Computed values

CoRhCaP2 (space group I-4m2), +4.5% shear strain between [110] and [001] / PBEsol+DMFT / maximum dynamically screened moment of a d shell in the paramagnetic state: 0.451 Bohr magnetons / largest instantaneous d-shell magnetic moment: 1.426 Bohr magnetons / effective mass enhancement: 1.580
Zr2TiS3H3I3 (space group Cm), on the lattice of Zr2TiS3H3Br3 / PBEsol+DMFT / maximum dynamically screened moment of a d shell in the paramagnetic state: 0.044 Bohr magnetons / largest instantaneous d-shell magnetic moment: 1.521 Bohr magnetons
TaCo2Si2 (space group I4/mmm) / PBEsol+DMFT / maximum dynamically screened moment of a d shell in the paramagnetic state: 0.096 Bohr magnetons / largest instantaneous d-shell magnetic moment: 1.335 Bohr magnetons / effective mass enhancement: 1.213
Nb3CoAl3Si2 (space group P-62m) / PBEsol+DMFT / maximum dynamically screened moment of a d shell in the paramagnetic state: 0.121 Bohr magnetons / largest instantaneous d-shell magnetic moment: 1.742 Bohr magnetons / effective mass enhancement: 1.175
NiMg2O3 (space group P-3m1) / PBEsol+DMFT / maximum dynamically screened moment of a d shell in the paramagnetic state: 1.887 Bohr magnetons / largest instantaneous d-shell magnetic moment: 1.915 Bohr magnetons
MoWTa2C4 (space group Pmm2) / PBEsol+DMFT / maximum dynamically screened moment of a d shell in the paramagnetic state: 0.079 Bohr magnetons / largest instantaneous d-shell magnetic moment: 1.713 Bohr magnetons / effective mass enhancement: 1.015
Al5Rh (space group P-62m) / PBEsol+DMFT / maximum dynamically screened moment of a d shell in the paramagnetic state: 0.049 Bohr magnetons / largest instantaneous d-shell magnetic moment: 1.156 Bohr magnetons / effective mass enhancement: 1.024
Ru2SrGeP (space group I4mm) / PBEsol+DMFT / maximum dynamically screened moment of a d shell in the paramagnetic state: 0.072 Bohr magnetons / largest instantaneous d-shell magnetic moment: 1.427 Bohr magnetons / effective mass enhancement: 1.107
InCu4Mn (space group F-43m), +2% uniaxial strain along [110] / PBEsol+DMFT / maximum dynamically screened moment of a d shell in the paramagnetic state: 3.737 Bohr magnetons / largest instantaneous d-shell magnetic moment: 3.835 Bohr magnetons
RhNaSe2 (space group R-3m), on the lattice of NaRhS2 / PBEsol+DMFT / maximum dynamically screened moment of a d shell in the paramagnetic state: 0.000 Bohr magnetons / largest instantaneous d-shell magnetic moment: 1.150 Bohr magnetons
AlNbTiC (space group P6_3mc) / PBEsol+DMFT / maximum dynamically screened moment of a d shell in the paramagnetic state: 0.065 Bohr magnetons / largest instantaneous d-shell magnetic moment: 1.692 Bohr magnetons / effective mass enhancement: 1.090
VCa2I6 (space group P-31m) / PBEsol+DMFT / maximum dynamically screened moment of a d shell in the paramagnetic state: 3.014 Bohr magnetons / largest instantaneous d-shell magnetic moment: 3.095 Bohr magnetons
β-MoB2 (space group R-3m), at 10 GPa / PBEsol+DMFT / maximum dynamically screened moment of a d shell in the paramagnetic state: 0.062 Bohr magnetons / largest instantaneous d-shell magnetic moment: 1.715 Bohr magnetons / effective mass enhancement: 1.076
ZrVBi (space group I4/mmm), on the lattice of ZrVSb / PBEsol+DMFT / maximum dynamically screened moment of a d shell in the paramagnetic state: 0.271 Bohr magnetons / largest instantaneous d-shell magnetic moment: 1.875 Bohr magnetons / effective mass enhancement: 1.234
Co4AuSc (space group F-43m) / PBEsol+DMFT / maximum dynamically screened moment of a d shell in the paramagnetic state: 0.813 Bohr magnetons / largest instantaneous d-shell magnetic moment: 1.587 Bohr magnetons / effective mass enhancement: 2.443
WNbSSe3 (space group P3m1) / PBEsol+DMFT / maximum dynamically screened moment of a d shell in the paramagnetic state: 0.231 Bohr magnetons / largest instantaneous d-shell magnetic moment: 1.709 Bohr magnetons / effective mass enhancement: 1.139
LiVCoAl (space group F-43m), -1.2% biaxial strain in the (001) plane / PBEsol+DMFT / maximum dynamically screened moment of a d shell in the paramagnetic state: 0.053 Bohr magnetons / largest instantaneous d-shell magnetic moment: 1.924 Bohr magnetons
Al4RuSc5 (space group P4/mmm) / PBEsol+DMFT / maximum dynamically screened moment of a d shell in the paramagnetic state: 0.045 Bohr magnetons / largest instantaneous d-shell magnetic moment: 1.451 Bohr magnetons / effective mass enhancement: 1.006
Ag8Mn (space group I4/mmm) / PBEsol+DMFT (remark: not the ground state) / maximum dynamically screened moment of a d shell in the paramagnetic state: 3.870 Bohr magnetons / largest instantaneous d-shell magnetic moment: 3.929 Bohr magnetons
Nb3Sb (space group Pm-3n) / PBEsol+DMFT / maximum dynamically screened moment of a d shell in the paramagnetic state: 0.022 Bohr magnetons / largest instantaneous d-shell magnetic moment: 1.738 Bohr magnetons / effective mass enhancement: 1.109
LuNi2Ge2 (space group Fmmm) / PBEsol+DMFT / maximum dynamically screened moment of a d shell in the paramagnetic state: 0.071 Bohr magnetons / largest instantaneous d-shell magnetic moment: 0.983 Bohr magnetons / effective mass enhancement: 1.202
FeVF6 (space group R-3), -1% biaxial strain in the (0001) plane / PBEsol+DMFT / maximum dynamically screened moment of a d shell in the paramagnetic state: 4.860 Bohr magnetons / largest instantaneous d-shell magnetic moment: 4.873 Bohr magnetons
ScHfIrPd (space group F-43m) / PBEsol+DMFT / maximum dynamically screened moment of a d shell in the paramagnetic state: 0.031 Bohr magnetons / largest instantaneous d-shell magnetic moment: 0.774 Bohr magnetons / effective mass enhancement: 1.007
RhGeO4 (space group Cmmm), -1% uniaxial strain along [010] / PBEsol+DMFT / maximum dynamically screened moment of a d shell in the paramagnetic state: 0.425 Bohr magnetons / largest instantaneous d-shell magnetic moment: 1.356 Bohr magnetons / effective mass enhancement: 1.641
Al2Mn2SiGe (space group Imma) / PBEsol+DMFT / maximum dynamically screened moment of a d shell in the paramagnetic state: 1.946 Bohr magnetons / largest instantaneous d-shell magnetic moment: 2.572 Bohr magnetons
WNbAsP (space group Imm2) / PBEsol+DMFT / maximum dynamically screened moment of a d shell in the paramagnetic state: 0.068 Bohr magnetons / largest instantaneous d-shell magnetic moment: 1.721 Bohr magnetons / effective mass enhancement: 1.046
CoPt8 (space group I4/mmm), -0.75% biaxial strain in the (001) plane / PBEsol+DMFT / maximum dynamically screened moment of a d shell in the paramagnetic state: 1.786 Bohr magnetons / largest instantaneous d-shell magnetic moment: 1.998 Bohr magnetons
WNiO4 (space group P2/c), -1% biaxial strain in the (001) plane / PBEsol+DMFT (remark: not the ground state) / maximum dynamically screened moment of a d shell in the paramagnetic state: 1.843 Bohr magnetons / largest instantaneous d-shell magnetic moment: 1.891 Bohr magnetons
epsilon-InNi / PBEsol+DMFT / maximum dynamically screened moment of a d shell in the paramagnetic state: 0.059 Bohr magnetons / largest instantaneous d-shell magnetic moment: 0.983 Bohr magnetons / effective mass enhancement: 1.311
NbCoNiAl (space group F-43m), at 6 GPa / PBEsol+DMFT / maximum dynamically screened moment of a d shell in the paramagnetic state: 0.434 Bohr magnetons / largest instantaneous d-shell magnetic moment: 1.716 Bohr magnetons / effective mass enhancement: 1.523
Ti4Al3 (space group P6/mmm) / PBEsol+DMFT / maximum dynamically screened moment of a d shell in the paramagnetic state: 0.160 Bohr magnetons / largest instantaneous d-shell magnetic moment: 1.658 Bohr magnetons / effective mass enhancement: 1.194
SnNbHf (space group I4/mmm) / PBEsol+DMFT / maximum dynamically screened moment of a d shell in the paramagnetic state: 0.079 Bohr magnetons / largest instantaneous d-shell magnetic moment: 1.721 Bohr magnetons / effective mass enhancement: 1.062